First-principles data

Calculations on Fe$_{3}$Mg$_{4}$Yb$_{4}$H$_{22}$ (P-43m, #215) with r2SCAN yield a shear modulus of 51.3 GPa, a Young's modulus of 124 GPa, a Poisson ratio of 0.21, a density of 5.73 g/cm³, a hydrostatic bulk modulus of 71.6 GPa and a universal anisotropy index of 0.00.

With r2SCAN, we obtain for Ca3InN3 (P63/m) a shear modulus of 52.2 GPa, a Young's modulus of 129 GPa, a Poisson ratio of 0.23, a density of 3.82 g/cm³, a hydrostatic bulk modulus of 80.2 GPa and a universal anisotropy index of 0.02.

Calculations on ScBiAg$_{2}$S$_{4}$ (P2/m, #10) with r2SCAN yield a shear modulus of 17.0 GPa, a Young's modulus of 47.3 GPa, a Poisson ratio of 0.39, a density of 5.93 g/cm³, a hydrostatic bulk modulus of 66.8 GPa and a universal anisotropy index of 4.0.

Calculations on La2HfN2S2 (I4/mmm) with r2SCAN yield a shear modulus of 71.6 GPa, a Young's modulus of 179 GPa, a Poisson ratio of 0.25, a density of 6.86 g/cm³, a hydrostatic bulk modulus of 115 GPa and a universal anisotropy index of 0.68.

With r²SCAN+rVV10, we obtain for Cs$_{2}$B$_{12}$I$_{12}$ (R-3, #148) a shear modulus of 4.0 GPa, a Young's modulus of 10.6 GPa, a Poisson ratio of 0.33, a density of 4.07 g/cm³, a hydrostatic bulk modulus of 10.5 GPa and a universal anisotropy index of 1.2.

With r²SCAN+rVV10, we obtain for NiTa$_{2}$S$_{6}$ (C2/m, #12) a shear modulus of 26.8 GPa, a Young's modulus of 67.7 GPa, a Poisson ratio of 0.26, a density of 5.94 g/cm³, a hydrostatic bulk modulus of 32.9 GPa and a universal anisotropy index of 5.6.

With r2SCAN, we obtain for Au4Al (I4/m) a shear modulus of 15.1 GPa, a Young's modulus of 43.6 GPa, a Poisson ratio of 0.44, a density of 15.9 g/cm³, a hydrostatic bulk modulus of 129 GPa and a universal anisotropy index of 13. When Au4Al (cubic, P4132) is measured, the density is 16.2 g/cm³.

Calculations on Nb$_{2}$ZnSe$_{4}$ (C2/m, #12) with r2SCAN yield a shear modulus of 33.9 GPa, a Young's modulus of 89.2 GPa, a Poisson ratio of 0.32, a density of 6.66 g/cm³, a hydrostatic bulk modulus of 80.1 GPa and a universal anisotropy index of 1.8.

Calculations on Ga$_{2}$ZnIr$_{4}$Sc (P4/mmm, #123) with r2SCAN yield a shear modulus of 103 GPa, a Young's modulus of 269 GPa, a Poisson ratio of 0.30, a density of 14.8 g/cm³, a hydrostatic bulk modulus of 227 GPa and a universal anisotropy index of 0.07.

With r2SCAN, we obtain for RuNi$_{3}$La$_{2}$P$_{4}$ (P-4m2, #115) a shear modulus of 76.2 GPa, a Young's modulus of 194 GPa, a Poisson ratio of 0.27, a density of 7.15 g/cm³, a hydrostatic bulk modulus of 142 GPa and a universal anisotropy index of 0.26.

Calculations on FeMn$_{3}$O$_{8}$ (P6$_{3}$mc, #186) with r²SCAN+U yield a shear modulus of 80.0 GPa, a Young's modulus of 201 GPa, a Poisson ratio of 0.26, a density of 4.69 g/cm³, a hydrostatic bulk modulus of 134 GPa and a universal anisotropy index of 0.31.

Calculations on NaNi(SO4)F·2H2O (P21/m) with r²SCAN+U yield a shear modulus of 24.9 GPa, a Young's modulus of 64.1 GPa, a Poisson ratio of 0.29, a density of 2.90 g/cm³, a hydrostatic bulk modulus of 47.9 GPa and a universal anisotropy index of 0.72.